Computed values

NaSrAs (space group P-62m, hexagonal) by r2SCAN+rVV10 => magnetic moment 0.00 μB/atom
B1 ScSe by GGA-PBEsol => magnetic moment 0.00 μB/atom
Cu4HfTe4 (space group P-43m, cubic) by r2SCAN+rVV10 => magnetic moment 0.00 μB/atom
ZnWN2 (space group P63mc, hexagonal) by r2SCANh => magnetic moment 0.00 μB/atom
Ge5SbTe7 (space group Cm, monoclinic) by r2SCAN+rVV10 => magnetic moment 0.00 μB/atom
CuHg2InS4 (space group I-4) by HSE => magnetic moment 0.00 μB/atom
Sr2Zn3In (space group Cm, monoclinic) by r²SCAN => magnetic moment 0.00 μB/atom
Al2TiO5 (space group Pnma, orthorhombic) by r²SCAN => magnetic moment 0.00 μB/atom
Sm2Co3Ga9 (space group Cmcm, orthorhombic) by r²SCAN (remark: 4f moments left out) => magnetic moment 0.00 μB/atom
SrAg3O4 (space group Pm-3n, cubic) by r²SCAN => magnetic moment 0.00 μB/atom
KPbPS4 (space group Pnma, orthorhombic) by r2SCAN+rVV10 => magnetic moment 0.00 μB/atom
HfZrN2 (space group R-3m, rhombohedral) by r²SCAN => magnetic moment 0.00 μB/atom
La3Bi2Se (space group P-3m1, trigonal) by GGA-PBEsol => magnetic moment 0.00 μB/atom
Ta4GeB (space group P4/mcc) by r²SCAN => magnetic moment 0.00 μB/atom
Cu2Ga2Te3Se (space group C2) by HSE => magnetic moment 0.00 μB/atom
Li2BaGeO4 (space group I-42m, tetragonal) by HSE => magnetic moment 0.00 μB/atom